When the aqueous half-reaction [WO3(OH)]⁻ + 2 H2O + H⁺ + e⁻ ⇌ [WO(OH)4(H2O)]⁻ is calculated with ωB97M-V/SMD//B3LYP-D4 with no outer waters (remark: this method missed its lab check; the method's mean absolute error on like measurements is 0.49 V), the standard reduction potential vs SHE is -0.64 V.
We ran r²SCAN-D4/SMD//B3LYP-D4 with no outer waters on the aqueous half-reaction [MoO3F2(H2O)]²⁻ + H⁺ + e⁻ ⇌ [MoOF2(OH)3]²⁻ (remark: the same calculation in ωB97M-V/SMD missed its lab check; the method's mean absolute error on like measurements is 0.26 V) and found that its standard reduction potential vs SHE is -0.38 V.
We ran r²SCAN-D4/SMD//B3LYP-D4 with 12 explicit outer waters on the aqueous half-reaction [MoOF3(OH)(H2O)]⁻ + H⁺ + e⁻ ⇌ [MoF3(OH)2(H2O)]⁻ (remark: the method's mean absolute error on like measurements is 0.30 V) and found that its standard reduction potential vs SHE is -0.55 V.
When the aqueous half-reaction [WO(OH)2(H2O)3]⁺ + e⁻ ⇌ [W(OH)4(H2O)2] is calculated with r²SCAN-D4/SMD//B3LYP-D4 with no outer waters and a literature proton hydration energy (remark: the same calculation in ωB97M-V/SMD missed its lab check; the method's mean absolute error on like measurements is 0.26 V), the standard reduction potential vs SHE is -1.08 V.